DFT results

A metal with a share of the trapped electrons at interstitial H (charge -1; with two electrons trapped on metals) in amorphous In-Ga-Zn oxide (In:Ga:Zn = 3:1:1) was studied in r2SCAN (remark: such values missed their lab check, which had only other elements; a learned potential made the glass; most sites may ionize in a larger cell; most sites include a lasting rearrangement of the glass; most sites are probably less stable than at charge +1), where its mean magnitude of the ¹¹⁵In quadrupolar coupling constant C_Q over the 5 sites coordinated by 5 O equals 179 MHz.
Within r2SCAN, the metal atom (of those within 4 Å) whose 1s level changes most at interstitial H (charge +1) in amorphous In-Ga-Zn oxide (In:Ga:Zn = 4:1:1) (remark: such values missed their lab check, which had only other elements; a learned potential made the glass; some sites aren't minima in HSE06; some sites include a lasting rearrangement of the glass) is found to have an absolute value of C_Q(¹¹⁵In), averaged over 13 In-occupied sites of 203 MHz, a magnitude of the ¹¹⁵In NQCC C_Q, lowest of 13 In-occupied sites of 79 MHz, an upper end of the range of ¹¹⁵In C_Q magnitudes at 13 indium sites of 321 MHz, a 1σ spread in the magnitude of C_Q(¹¹⁵In) across 13 In sites of 80 MHz, a mean magnitude of the ¹¹⁵In quadrupolar coupling constant C_Q over the 6 sites coordinated by 5 O of 237 MHz and a mean magnitude of the ¹¹⁵In quadrupolar coupling constant C_Q over the 7 sites coordinated by 6 O of 174 MHz.
A metal with a share of the trapped electrons at an O vacancy (charge 0) in amorphous ternary oxide containing indium and zinc in a mole ratio of 1 to 1 was studied in r2SCAN (remark: such values missed their lab check, which had only other elements; a learned potential made the glass; some sites may ionize in a larger cell; some sites aren't minima in HSE06; some sites include a lasting rearrangement of the glass), where its absolute value of C_Q(¹¹⁵In), averaged over 15 In-occupied sites equals 230 MHz, its magnitude of the ¹¹⁵In NQCC C_Q, lowest of 15 In-occupied sites equals 109 MHz, its upper end of the range of ¹¹⁵In C_Q magnitudes at 15 indium sites equals 321 MHz, its 1σ spread in the magnitude of C_Q(¹¹⁵In) across 15 In sites equals 57 MHz, its mean magnitude of the ¹¹⁵In quadrupolar coupling constant C_Q over the 5 sites coordinated by 3 O equals 281 MHz and its mean magnitude of the ¹¹⁵In quadrupolar coupling constant C_Q over the 6 sites coordinated by 4 O equals 220 MHz.
Within r2SCAN, a metal with a share of the trapped electrons at an O vacancy (charge 0) in amorphous mixed oxide of indium, gallium and zinc in the atomic proportions 5:1:3 (remark: such values missed their lab check, which had only other elements; a learned potential made the glass; some sites may ionize in a larger cell; some sites aren't minima in HSE06) is found to have an absolute value of C_Q(¹¹⁵In), averaged over 16 In-occupied sites of 211 MHz, a magnitude of the ¹¹⁵In NQCC C_Q, lowest of 16 In-occupied sites of 88 MHz, an upper end of the range of ¹¹⁵In C_Q magnitudes at 16 indium sites of 373 MHz, a 1σ spread in the magnitude of C_Q(¹¹⁵In) across 16 In sites of 80 MHz, a mean magnitude of the ¹¹⁵In quadrupolar coupling constant C_Q over the 4 sites coordinated by 3 O of 263 MHz and a mean magnitude of the ¹¹⁵In quadrupolar coupling constant C_Q over the 6 sites coordinated by 4 O of 213 MHz.